{"compound": "Sn2SiS4", "space_group": "P21/c", "method": "r²SCAN+rVV10", "remark": "doubtful: it includes the strain energy of another functional's geometry", "formation energy [eV per atom]": -0.7}
{"compound": "AlGa₂Y₂N₅", "space_group": "Cm, no. 8", "method": "DFT-PBEsol", "formation energy [eV per atom]": -1.0}
{"compound": "tetragonal SrHfO3", "space_group": "I4/mcm", "method": "SCAN", "remark": "doubtful: it includes the strain energy of another functional's geometry", "formation energy [eV per atom]": -3.8, "expt.": "SrHfO3 (monoclinic): formation enthalpy -1827 kJ/mol"}
{"compound": "NiZrSi₂", "space_group": "Pmn2₁, no. 31", "method": "PET-OMat-S (machine-learned potential)", "formation energy [eV per atom]": -0.6}